DFT results

crystal & system & method & remark & smallest Ti-N spacing around the Ti solute [Å] & smallest Ti-Ti spacing around the solute, measured from the solute atom [Å] & smallest Ti-W spacing around the Ti solute [Å] & QTAIM charge of the Ti solute [e] & Hirshfeld magnetic moment on the Ti solute atom [μ_B] & Voronoi volume of the Ti solute [Å³] \\
\hline
titanium at the coincidence-lattice interface between the (001) faces of W and TiN & most stable site, one solute atom per 0.80 nm², matched at 8:9 surface cells, rotated by 45°, TiN strained by -0.2% and -0.2% & DFT (r2SCAN) & an idealized interface, with no sites tried inside the TiN & 2.39 & 2.57 & 2.75 & 1.15 & 0.00 & 15.7 \\